According to DFT-r2SCAN, bulk InSb (F-43m) in which 3.12% of the indium sites are occupied by calcium (impurity density 4.5×10²⁰ cm⁻³) (neutral dopant in a periodic supercell, lattice parameters fixed at undoped r2SCAN+rVV10 values, -43m site symmetry) (remark: not checked against measurements) has an average first-shell distance around calcium of 2.984 Å, a distance of Ca from the ideal lattice position of 0.00 Å and a mean bond distance between the atom to be replaced and its first neighbours in the perfect host crystal of 2.824 Å.